Simulation summary

Compound, Case, Method, Remark, Silicon 2p3/2 ionisation energy referred to the adsorbate-free surface's vacuum level after calibration against a single measured line [eV], ΔBE(Si 2p3/2) vs. the substrate peak [eV], "Si 2p3/2 CLS in the initial-state approximation, relative to the substrate peak [eV]", "Si 2p3/2 XPS shift due to final-state effects, measured from the substrate's own peak [eV]"
unpassivated silicon (100) in the p(2×2) tilted-dimer structure, "surface Si atom (bonded to 3 Si, and to I of the adsorbate; 0.5 Å below the adsorbate-free surface's top heavy atom) beside intact adsorbed SiI4, coverage 0.85 per nm²", r2SCAN ΔSCF on r2SCAN+rVV10 geometries, "its lab check passed, but had no case like this; at best metastable, as a reacted form is lower", 104.84, 0.59, 0.70, -0.11